Simulation summary

- Ti2InN in P63/mmc, Na substituting for In, 1 in 8: r²SCAN+D3(BJ) substitutional energy 1.73 eV
- tetragonal intermetallic YNi2Zn4(101) surface in I4/mmm, 11.7-Å-thick slab: HISS (remark: doubtful: it includes the strain energy of another functional's geometry) E_surf 1.57 J/m^2
- PbClI in P4/nmm, (100) surface, 11.8 Å film: r²SCAN+rVV10 valence band maximum below the vacuum level 6.74 eV
- K2TaNbO6 in Cm, neutral O vacancy (site 2 of 4), 30-atom cell, from the pure elements: r²SCAN+D3(BJ) (remark: doubtful: it includes the strain energy of another functional's geometry) defect formation energy 6.42 eV
- orthorhombic lutetium scandium aluminum nitride (Lu3Sc3Al2N) in Fmm2: DFT (r2SCAN) density 6.473 g/cm³, mean nearest-neighbour (NN) spacing 2.438 Å, a-axis lattice constant 8.974 Å, cell parameter along the b axis 9.164 Å, lattice parameter c 9.080 Å, mean shortest distance from Sc to any other atom 2.174 Å
- monoclinic SnPt2S2Se4 in C2/m, neutral antisite tin on the platinum sublattice (Sn_Pt), 27-atom simulation cell: MVS calculated largest energy gap near the Fermi level 1.010 eV, calculated energy gap between occupied and unoccupied states 1.010 eV
- tetragonal intermetallic MgZr2Ti in P4/mmm: DFT-PBEsol lowest zone-center optical phonon frequency (negative if imaginary) 111.1 cm^-1
- TiW2MoAl12 in Pmm2, neutral Mo-on-W antisite (site 2 of 2), 32-atom cell, from the pure elements: r²SCAN-L (remark: doubtful: it includes the strain energy of another functional's geometry) defect formation energy -0.66 eV
- monoclinic intermetallic Co3Ag2Al(100) surface in C2/m, 4.1-Å-thick slab: DFT-PBEsol mean nearest-neighbour (NN) spacing 2.461 Å, film thickness (nucleus to nucleus) 3.257 Å, minimum interatomic distance 2.341 Å
- trigonal ordered In0.25Al0.75P0.25As0.75(11-20) surface in P3m1, 8.1-Å-thick slab: hybrid DFT (HSE06) E_vac − E_CBM 3.55 eV
- trigonal tantalum niobium nitride (Ta3Nb4N7) in P3m1: DFT-PBEsol bulk elastic modulus 348 GPa
- tetragonal intermetallic YTi2Rh2 in I4/mmm: PET-OMAD-S (machine-learned potential) (remark: without LO-TO splitting) top zone-centre optical mode 290 cm^-1
- Ag2HgSnS3Te in Cm, (010) surface, 12.3 Å film: hybrid DFT (HSE06) calculated energy band gap 1.65 eV
- Ta4Nb2C5 in C2/m, (110) surface, 13.5 Å film: DFT-PBEsol work function Φ 3.68 eV
- trigonal barium gold zinc phosphide (Ba3Au2Zn2P4) in P-3m1, substitutional aluminum impurity at the zinc site (Al_Zn), site fraction 1/8: PET-OMat-S (machine-learned potential) substitutional energy -0.20 eV
- orthorhombic ordered In0.2Al0.8As0.6Sb0.4(010) surface in Imm2, 8.4-Å-thick slab: MS-B86bl E_vac − E_CBM 3.97 eV
- monoclinic LaAgGeTe3 in P21/m, neutral vacant tellurium site (Va_Te) (next to 1 Ag, 2 Ge and 3 La), 24-atom simulation cell: r²SCAN+SOC calculated largest energy gap near the Fermi level 0.949 eV, calculated energy gap between occupied and unoccupied states 0.949 eV
- cubic neptunium boride (NpB12) in Fm-3m, (001) face, 3.7-Å-thick slab: DFT (LDA) work function Φ 6.00 eV
- rhombohedral intermetallic SrCa3Pt2Pd in R3m: SOGGA11 calculated energy band gap 0.00 eV
- cubic potassium barium antimonide (KBaSb) in F-43m, substitutional silicon impurity at the antimony site (Si_Sb), site fraction 1/8: DFT (LDA) (remark: doubtful: it includes the strain energy of another functional's geometry) substitutional energy 2.74 eV
- monoclinic lithium barium tantalum nitride (Li3Ba2TaN4) in C2/c, (001) face, 4.8-Å-thick slab: hybrid DFT (HSE06) calculated energy band gap 1.88 eV
- tetragonal cesium aluminum telluride (CsAlTe2) in I4/mcm, (100) face, 13.5-Å-thick slab: DFT (LDA) valence band maximum below the vacuum level 5.37 eV
- hexagonal MoP: DFT-PBEsol density of states within about 0.4 eV of the Fermi energy 0.396 states/eV per atom
- tetragonal intermetallic Ta5W3(110) surface in P4/mmm, 9.1-Å-thick slab: r²SCAN+SOC density of states within about 0.2 eV of the Fermi energy 0.914 states/eV per atom